Task: estimate the ωB97M-V//r2SCAN+rVV10 result for the reaction Hf(hfac)2* + Hhfac(g) → Hf(hfac)3* + H* (on O) at a top Hf atom (originally bonded to 5 O) on clean amorphous HfO$_{2}$ surface (A = 1.19 nm² per surface cell) (remark: not checked against measurements; a state may be metastable; crowded by its periodic images; one patch of a glass that a learned potential made).
Answer: reaction energy of the ligand's uptake -1.56 eV